Computed values

compound & space group & case & theory & result \\
\hline
orthorhombic ordered Cd0.5Zn0.5Ge2O5 & Amm2, no. 38 & (001) plane strained biaxially by -0.8% & r2SCAN & theoretical smallest direct gap 1.887 eV \\
monoclinic Ba2SnRuO6 & C2/m, no. 12 & - & MACE-MPA-0 (machine-learned potential) & B_0 118 GPa \\